a collision-limit estimate on PBE0-D3(BJ) run on gas-phase reaction Mn(CF3)(CO)5 → Mn(CF3)(CO)4 + CO (remark: not checked against measurements) finished: upper bound on log10(k∞/s⁻¹) at 200 °C = 1.3, upper bound on log10(k∞/s⁻¹) at 300 °C = 4.3, upper bound on log10(k∞/s⁻¹) at 400 °C = 6.4